Within DFT (r2SCAN), a Ga atom (bonded to 4 O; 2.27 Å from the defect) at interstitial H (charge -1; as a hydroxyl; nearest metals Ga at 2.3 Å, Zn at 2.4 Å, Zn at 2.5 Å, Zn at 2.6 Å and In at 2.6 Å) in amorphous InGaZnO4 (cooled at 3 K/ps) (remark: not checked against measurements; a learned potential made the glass; it may ionize in a larger cell; metals trap two of the electrons, and in HSE06 such forms are almost never as stable as charge +1; without the cell's charged background, about 0.2 eV higher per unit of positive charge; with the core hole its sign may differ) is found to have a Ga 1s XPS binding energy shift (initial-state approximation) referenced to the mean of all Ga sites in the defect-free film of 0.10 eV and a defect-induced initial-state shift in the Ga 1s binding energy of the same atom of 0.32 eV. Within DFT (r2SCAN), a Ga atom (bonded to 4 O; 3.43 Å from the defect) at an O vacancy (charge 0; the missing O was bonded to 3 Ga; nearest metals Ga at 1.7 Å, Ga at 2.2 Å, Ga at 2.2 Å, Ga at 3.4 Å and Ga at 3.5 Å) in amorphous In-Ga oxide (In:Ga = 1:5) (remark: not checked against measurements; a learned potential made the glass; includes a lasting rearrangement of the glass; with the core hole its sign may differ) is found to have a Ga 1s XPS binding energy shift (initial-state approximation) referenced to the mean of all Ga sites in the defect-free film of 0.10 eV and a defect-induced initial-state shift in the Ga 1s binding energy of the same atom of 0.22 eV.